First-principles data

- vacancy-compensated Ga-doped Pca2₁ Hf0.5Zr0.5O2, Ga on 6.25% of cation sites and vacancies on 1.56% of O sites, ε = 0% (biaxial), (111) film, Hf15Zr15Ga2O63 SQS supercell, uniform P reversal, spacer and polar layers trading places: r2SCAN+rVV10 mean anion displacement relative to the cations 0.485 Å, anion effective charge Z_eff averaged over its displacement -1.95 e
- wurtzite GaN with Mg on 8.33% of the cation sites and Ti on 8.33% of the cation sites, stress-free, one quasi-random Ga40Mg4Ti4N48 cell, uniform polarization reversal through the layered hexagonal structure: r2SCAN+rVV10 mean anion displacement relative to the cations 1.252 Å, anion effective charge Z_eff averaged over its displacement -3.00 e
- vacancy-compensated Ca-doped Pca2₁ HfO2, Ca on 3.12% of cation sites and vacancies on 1.56% of O sites, Hf31CaO63 SQS (one configuration), (001) film strained biaxially by -2%, collective polarization reversal, o-t-o path: r2SCAN+rVV10 mean anion displacement relative to the cations 0.560 Å, anion effective charge Z_eff averaged over its displacement -2.02 e
- polar orthorhombic ZrO2 with Ce substituting for 18.8% of the cations, zero external stress, single Zr26Ce6O64 SQS cell, concerted ferroelectric switching by O migration across the cation layers via Pbcm: r2SCAN+rVV10 mean anion displacement relative to the cations 0.813 Å, anion effective charge Z_eff averaged over its displacement -2.03 e
- polar orthorhombic (Pca21) Hf0.5Zr0.5O2 with Nb on 6.25% of the cation sites and N on 3.12% of the anion sites, σ = 0, Hf15Zr15Nb2O62N2 SQS (one configuration), homogeneous P reversal through P4_2/nmc: r2SCAN+rVV10 mean anion displacement relative to the cations 0.565 Å, anion effective charge Z_eff averaged over its displacement -1.96 e
- vacancy-compensated Sm-doped Pca2₁ HfO2, Sm on 12.5% of cation sites and vacancies on 3.12% of O sites, zero external stress, single Hf28Sm4O62 SQS cell, concerted ferroelectric switching by O migration across the cation layers via Pbcm: r2SCAN+rVV10 mean anion displacement relative to the cations 0.754 Å, anion effective charge Z_eff averaged over its displacement -2.02 e
- polar orthorhombic (Pca21) HfO2 with Nb on 12.5% of the cation sites and N on 6.25% of the anion sites, stress-free, one SQS (Hf28Nb4O60N4), homogeneous switching, polar layers become spacers and spacers become polar: r2SCAN+rVV10 mean anion displacement relative to the cations 0.568 Å, anion effective charge Z_eff averaged over its displacement -2.00 e
- vacancy-compensated Mg-doped Pca2₁ HfO2, Mg on 3.12% of cation sites and vacancies on 1.56% of O sites, Hf31MgO63 SQS (one configuration), (111) film strained biaxially by +1%, collective polarization reversal, anions crossing the cation planes, Pbcm-mediated: r2SCAN+rVV10 mean anion displacement relative to the cations 0.718 Å, anion effective charge Z_eff averaged over its displacement -2.02 e
- polar orthorhombic (Pca21) ZrO2 with Ge on 6.25% of the cation sites, (001) film at +1% biaxial strain, one quasi-random Zr30Ge2O64 cell, uniform polarization reversal through the tetragonal structure: r2SCAN+rVV10 (remark: the tetragonal structure is distorted) mean anion displacement relative to the cations 0.441 Å, anion effective charge Z_eff averaged over its displacement -1.90 e
- w-AlN:La with La at 16.7% of cation sites, (0001) film, 0% biaxial strain, Al40La8N48 SQS cell, homogeneous polarization switching via the h-BN-like structure: r2SCAN+rVV10 mean anion displacement relative to the cations 1.221 Å, anion effective charge Z_eff averaged over its displacement -2.96 e
- polar Pca2₁ ZrO2 with cation-site fractions of 3.12% La and 3.12% Nb, zero external stress, single Zr30LaNbO64 SQS cell, concerted ferroelectric switching by O migration across the cation layers via Pbcm: r2SCAN+rVV10 mean anion displacement relative to the cations 0.705 Å, anion effective charge Z_eff averaged over its displacement -2.02 e
- polar orthorhombic (Pca21) Hf0.5Zr0.5O2 with Co on 3.12% of the cation sites and compensating vacancies on 1.56% of the O sites, stress-free, one quasi-random Zr16Hf15CoO63 cell, uniform polarization reversal with the polar and spacer layers swapping roles: r2SCAN+rVV10 mean anion displacement relative to the cations 0.550 Å, anion effective charge Z_eff averaged over its displacement -1.96 e
- wurtzite-structure ZnO containing 16.7 at.% lithium and 16.7 at.% boron relative to total cations, σ = 0, Zn32Li8B8O48 SQS (one configuration), homogeneous P reversal, wurtzite → h-BN-like → inverted wurtzite: r2SCAN+rVV10 mean anion displacement relative to the cations 1.190 Å, anion effective charge Z_eff averaged over its displacement -2.00 e
- vacancy-compensated Lu-doped Pca2₁ HfO2, Lu on 12.5% of cation sites and vacancies on 3.12% of O sites, σ = 0, Hf28Lu4O62 SQS (one configuration), homogeneous P reversal through P4_2/nmc: r2SCAN+rVV10 (remark: the tetragonal structure is distorted) mean anion displacement relative to the cations 0.469 Å, anion effective charge Z_eff averaged over its displacement -1.97 e
- vacancy-compensated Gd-doped Pca2₁ ZrO2, Gd on 6.25% of cation sites and vacancies on 1.56% of O sites, Zr30Gd2O63 SQS (one configuration), (111) film strained biaxially by +1%, collective polarization reversal, anions crossing the cation planes, Pbcm-mediated: r2SCAN+rVV10 mean anion displacement relative to the cations 0.759 Å, anion effective charge Z_eff averaged over its displacement -2.00 e
- w-AlN:La with La at 25% of cation sites, σ = 0, Al36La12N48 SQS (one configuration), homogeneous P reversal, wurtzite → h-BN-like → inverted wurtzite: r2SCAN+rVV10 mean anion displacement relative to the cations 1.226 Å, anion effective charge Z_eff averaged over its displacement -2.96 e
- HfO2 (Pca2₁), (001) film, 0% biaxial strain, homogeneous switching with exchange of the polar and spacer layers: r2SCAN+rVV10 mean anion displacement relative to the cations 0.573 Å, anion effective charge Z_eff averaged over its displacement -1.95 e
- La-doped polar orthorhombic ZrO2 (Pca2₁) with La on 12.5% of cation sites, compensating vacancies on 3.12% of O sites, and the dopants filling adjacent cation planes normal to b in turn, zero stress, Zr28La4O62 supercell, homogeneous switching with the polar and spacer layers exchanging roles: r2SCAN+rVV10 mean anion displacement relative to the cations 0.434 Å, anion effective charge Z_eff averaged over its displacement -1.98 e
- Hf0.75Zr0.25O2 (Pca2₁), zero external stress, single Hf24Zr8O64 SQS cell, concerted ferroelectric switching by O migration across the cation layers via Pbcm: r2SCAN+rVV10 mean anion displacement relative to the cations 0.691 Å, anion effective charge Z_eff averaged over its displacement -2.04 e
- polar orthorhombic (Pca21) ZrO2 with Gd on 6.25% of the cation sites, Ge on 3.12% of the cation sites and compensating vacancies on 1.56% of the O sites, stress-free, one quasi-random Zr29Gd2GeO63 cell, uniform polarization reversal with the polar and spacer layers swapping roles: r2SCAN+rVV10 mean anion displacement relative to the cations 0.492 Å, anion effective charge Z_eff averaged over its displacement -1.97 e
- polar Pca2₁ Hf0.5Zr0.5O2 with cation-site fractions of 12.5% Sc and 12.5% Ta, σ = 0, Hf12Zr12Sc4Ta4O64 SQS (one configuration), homogeneous P reversal through P4_2/nmc: r2SCAN+rVV10 mean anion displacement relative to the cations 0.569 Å, anion effective charge Z_eff averaged over its displacement -1.97 e
- polar orthorhombic HfO2 with Ce substituting for 6.25% of the cations, ε = +2% (biaxial), (001) film, Hf30Ce2O64 SQS supercell, uniform P reversal, spacer and polar layers trading places: r2SCAN+rVV10 mean anion displacement relative to the cations 0.518 Å, anion effective charge Z_eff averaged over its displacement -1.85 e
- polar Pca2₁ HfO2 with cation-site fractions of 12.5% La and 6.25% W, stress-free, one SQS (Hf26La4W2O64), homogeneous switching, polar layers become spacers and spacers become polar: r2SCAN+rVV10 mean anion displacement relative to the cations 0.498 Å, anion effective charge Z_eff averaged over its displacement -1.96 e
- vacancy-compensated Er-doped Pca2₁ Hf0.5Zr0.5O2, Er on 12.5% of cation sites and vacancies on 3.12% of O sites, stress-free, one SQS (Hf14Zr14Er4O62), homogeneous switching, polar layers become spacers and spacers become polar: r2SCAN+rVV10 mean anion displacement relative to the cations 0.448 Å, anion effective charge Z_eff averaged over its displacement -1.99 e